DFT results

We ran PBEsol on the band of the antisymmetric C-H stretch of CH3 bonded to N (mixed with the symmetric C-H stretch of CH3 bonded to C; the lower in wavenumber of 2 such; one mode per cell) at the reacting site after the step O-H* + (O)2Hf(NEtMe)2* → (O)3Hf(NEtMe)* + HNEtMe (earlier: Hf(NEtMe)4 binds at O-H and loses NEtMe as HNEtMe, then the grafted group loses NEtMe as HNEtMe to another O-H) on amorphous SiO₂ slab bearing 4.1 OH per square nanometer of surface (A_cell = 1.5 nm²) (remark: not checked against measurements; one small patch, and a learned potential made the glass; the product may have lower forms) and found that its infrared intensity (per cell, field normal to the surface) is 0.4 km/mol.